(100)-oriented tetragonal LiNa₂PSe₄ surface in I4̄, No. 82, film thickness 7.1 Å; AM05; E_vac − E_VBM: 5.48 eV